rhombohedral Rb2YZn3F12 (R-3m) by r2SCAN => 400–700 nm absorption cross section per volume of a sphere in water in the small-particle limit 2.5 μm²/μm³, 700–1350 nm absorption cross section per volume of a sphere in water in the small-particle limit 14 μm²/μm³
Mg17PtAl11 (Cm) by r2SCAN => bulk resistivity times mean free path along the axis where the product is largest 21.3 ×10⁻¹⁶ Ω m²